compound	symmetry	case	method	distance between Br and its nearest neighbor Ga in the +2 charge state [Å]	off-center displacement of Br (charge state +2) [Å]	distance between Br and its nearest neighbor Ga in the +1 charge state [Å]	off-center displacement of Br (charge state +1) [Å]
Ga7AlAs8	F-43m	Br on As's site, an ordered alloy, on the 16e site with 4 Ga neighbours at a mean 2.46 Å	HSE06	2.73	0.04	2.73	0.05